Within AM05, vanadium metal [Im-3m] is found to have a mean density of states in a window of roughly ±0.2 eV centred on EF of 1.743 states/eV per atom and a mean Fermi speed of 4.060 10⁵ m/s.

Ta4Mo3Ir [Pmmm] (+2.4% biaxial strain in the (001) plane) was studied in OFR2, where its volume per atom equals 16.7 Å³ per atom.

Within DFT-r2SCAN, RaMoF6 [R-3m] (-2% biaxial strain in the (11-20) plane) is found to have a volume per atom of 15.3 Å³ per atom.

Within EAM (force field), TaPt5 [C2/m] is found to have a compression modulus of 227 GPa.

InGa4P4Sb [Imm2] (-2% biaxial strain in the (001) plane) was studied in DFT-HSE06, where its computed minimum direct energy gap equals 0.850 eV, its energy difference ΔE with respect to the unstrained lattice equals 7.627 meV/atom and its mean in-plane normal stress in the tension-positive convention equals -2.676 GPa.

Within DFT-HSE06, K2Ag2TiS4 [P2] (C222 order with 50% unlike pairs) is found to have a computed bandgap of 2.41 eV.

TiAlO3 [Pnma] (-1.5% uniaxial strain along [010]) was studied in DFT-PBEsol, where its magnetic moment per atom equals 0.20 μB per atom.

Within DFT-PBEsol, Tl3NbO4 [I-42m] is found to have a lowest optical-branch frequency at the BZ center (negative for an imaginary mode) of -86.68 cm^-1, an average high-frequency dielectric constant of 5.202, a polarization-averaged long-wavelength refractive index of 2.281 and a signed birefringence (nε − nω) of -0.008.

Within DFT (LDA), Fe3Pt [P4/mmm] is found to have a computed bandgap of 0.00 eV.

UGeS [P4/nmm] was studied in DFT-HSE06, where its ΔHf equals -1.42 eV atom⁻¹.

hexagonal gadolinium sesquioxide [P-3m1] (+0.5% biaxial strain in the (10-10) plane) was studied in MACE-MPA-0 (machine-learned potential), where its energy difference ΔE with respect to the unstrained lattice equals 0.203 meV/atom and its mean in-plane normal stress in the tension-positive convention equals 0.460 GPa.

Within DFT-PBEsol, strontium metatantalate [P4/mmm] (+2% biaxial strain in the (001) plane) is found to have a median optical transition energy of 5.983 eV, an energy difference ΔE with respect to the unstrained lattice of 14.43 meV/atom and a mean in-plane normal stress in the tension-positive convention of 8.451 GPa.

Within EAM (force field), Co3CuAl3 [R3m] (remark: doubtful: it relaxed to a cell whose proportions differ from the given one's by over 8%) is found to have a lowest optical-branch frequency at the BZ center (negative for an imaginary mode) of 47.17 cm^-1.

Mg2Sc2Pd3Pt9 [Cm] (Cm order with 42% unlike pairs) was studied in DFT-HSE06, where its mean density of states in a window of roughly ±0.4 eV centred on EF equals 0.620 states/eV per atom.

Mg2Zn2S2TeSe [Pm] (on the lattice of Mg2Cd2S2TeSe) was studied in DFT-PBEsol, where its median optical transition energy equals 5.046 eV.

Within SevenNet-0 (machine-learned potential), FeNiAs [P-62m] is found to have a compression modulus of 113 GPa.